First-principles data

formula & system & method & remark & result \\
\hline
α-cristobalite SiO$_2$(101) with 4.9 Q³ silanols per nm² & reaction O-H* + MoOCl4 → O-MoOCl3* + HCl, in-plane cell area 1.63 nm², pressure of the gas 10 Pa & transition-state theory on rev-vdW-DF2//r²SCAN+rVV10 & this method missed its lab check on sticking probabilities; a lower path may exist & log10 of the net turnover frequency in s⁻¹ at 150 °C, neglecting competing reactions 0.3; log10 of the net turnover frequency in s⁻¹ at 250 °C, neglecting competing reactions 0.1; log10 of the net turnover frequency in s⁻¹ at 350 °C, neglecting competing reactions 0.0; log10 of the net turnover frequency in s⁻¹ at 450 °C, neglecting competing reactions 0.0 \\
clean (0001) surface of ruthenium & reaction HfCp(NMe2)3 → C11H22HfN3* + H* (by C-H scission; HfCp(NMe2)3 = (cyclopentadienyl)tris(dimethylamido)hafnium) at a full inhibitor layer of trimethoxy(propyl)silane (bound by Si(nPr)(OMe)3 → SiC6H15O3* + ½ H2; 1.9 per nm²), less one molecule per cell,, in-plane cell area 1.57 nm², pressure of the gas 10 Pa & transition-state theory on optB88-vdW//r²SCAN+rVV10 & not checked against measurements; assumes that the H is carried off; with estimated vibrations & log10 of the net turnover frequency in s⁻¹ at 150 °C, neglecting competing reactions 4.1; log10 of the net turnover frequency in s⁻¹ at 250 °C, neglecting competing reactions 4.1; log10 of the net turnover frequency in s⁻¹ at 350 °C, neglecting competing reactions 3.6 \\
amorphous Al$_2$O$_3$ surface bearing 7.2 OH groups per nm² & reaction O-H* + WF6 → O-WF5* + HF at a full inhibitor layer of aniline (bound by aniline + OH* → C6H6N* + H2O; 4.5 per nm²), in-plane cell area 1.11 nm², pressure of the gas 10 Pa & transition-state theory on r²SCAN+rVV10 & not checked against measurements; a higher saddle may lie on the way; an unconfirmed saddle; one patch of a glass that a learned potential made; the slab has a lower form; with estimated vibrations & log10 of the net turnover frequency in s⁻¹ at 250 °C, neglecting competing reactions -20.8; log10 of the net turnover frequency in s⁻¹ at 400 °C, neglecting competing reactions -16.3; log10 of the net turnover frequency in s⁻¹ at 550 °C, neglecting competing reactions -13.4 \\
non-crystalline Si$_3$N$_4$ with 4.3 surface NH$_2$ and 4.3 surface NH per square nanometer & reaction Mo(C6H6)2 → Mo(C6H6)* + C6H6, in-plane cell area 1.16 nm², pressure of the gas 10 Pa & transition-state theory on optB88-vdW//r²SCAN+rVV10 & r2SCAN+rVV10 missed its lab check on sticking probabilities; a lower path may exist; a structure isn't fully relaxed; its edge-sharing tetrahedra may be unusually reactive; one patch of a glass that a learned potential made; the saddle may be that of another motion; the slab has a lower form & log10 of the net turnover frequency in s⁻¹ at 150 °C, neglecting competing reactions -13.3; log10 of the net turnover frequency in s⁻¹ at 250 °C, neglecting competing reactions -10.9; log10 of the net turnover frequency in s⁻¹ at 350 °C, neglecting competing reactions -9.1; log10 of the net turnover frequency in s⁻¹ at 450 °C, neglecting competing reactions -7.9 \\
amine-functionalized monoclinic HfO$_2$(001) bearing 3.8 bridging NH$_2$ and 3.8 bridging OH groups per square nanometer & reaction NH2* + BuSH → SBu* + NH3 (BuSH = butanethiol), in-plane cell area 1.06 nm², pressure of the gas 10 Pa & transition-state theory on ωB97M-V//r²SCAN+rVV10 & r2SCAN+rVV10 missed its lab check on sticking probabilities; the slab has a lower form & log10 of the net turnover frequency in s⁻¹ at 150 °C, neglecting competing reactions 1.2; log10 of the net turnover frequency in s⁻¹ at 250 °C, neglecting competing reactions 0.8; log10 of the net turnover frequency in s⁻¹ at 350 °C, neglecting competing reactions 0.5; log10 of the net turnover frequency in s⁻¹ at 450 °C, neglecting competing reactions 0.3 \\